First-principles data

Crystal & Symmetry & Case & measured & Functional & Calculated smallest direct gap [eV] \\
\hline
Ga₂AlP₃ & I4̄m2 & - & - & revPBE & 1.834 \\
Ga3P2As & P3m1 & - & - & GW (G₀W₀@PBE) & 1.834 \\
KSrBr₃ & P4/mbm & - & - & PBE+D3+SOC & 3.913 \\
RbAgIn2Br8 & P-1 & - & - & DFT (PBE) & 0.829 \\
Sn₂Sc₂Se₅ & Cm & - & - & HSE06 hybrid DFT & 1.752 \\
cubic barium titanium oxide & - & uniaxially strained by -1.2% along [111] & unstrained BaTiO3 (Pm-3m): band gap 3.41 eV (thermal gap from high-temperature equilibrium conductivity (above 600 C), conductivity minimum vs PO2) & GW (G₀W₀@PBE) & 3.120 \\
orthorhombic barium dibromide & - & 8 GPa & - & HSE06@PBE & 4.967 \\
P₂SeS₂ & - & nanosheet, same cell size and shape as As₂SeS₂ & - & DFT (PBEsol) & 2.166 \\
ordered ScIn₀.₅Ga₀.₅O₃ & P6̄m2 & - & - & HSE06 hybrid DFT & 4.208 \\
GeTiO₄ & F4̄3m & same cell size and shape as GeSiO₄ & - & DFT (PBEsol) & 5.513 \\
GeSi3 & P3m1 & at 1.5 GPa & - & HSE03 & 1.125 \\
β-trisilicon tetranitride & - & P63/m symmetry prior to optimization & Si3N4 (γ, spinel, Fd-3m): band gap 5.05 eV (direct) & vdW-DF-C09 & 4.282 \\